Task: estimate the PBEsol result for Sr3MgSe4 (Pm-3m, #221).
Answer: K_0 48 GPa

Q: What does GFN1-xTB (tight binding) give for HfGeSi4N8 (R3m)?
A: The K_0 is 203 GPa.

Q: What does MACE-MPA-0 (machine-learned potential) give for NbW3 (P4/mmm, #123)?
A: The K_0 is 329 GPa.

Task: estimate the PET-OMat-S (machine-learned potential) result for GaAl2AsSb2 (P3m1, #156).
Answer: K_0 52 GPa

Q: What does PBE give for Zr12MnNiTe4 (P-62m)?
A: The K_0 is 114 GPa.

Task: estimate the PET-MAD-S 1.6 (machine-learned potential) result for Y2ScGaAlN5 (Cm, #8).
Answer: K_0 172 GPa

Q: What does PBEsol give for Ga10AlInP10As2 (P1, #1)?
A: The K_0 is 74 GPa.

Q: What does PET-OMat-S (machine-learned potential) give for TaNbP4 (Cm, #8)?
A: The K_0 is 139 GPa.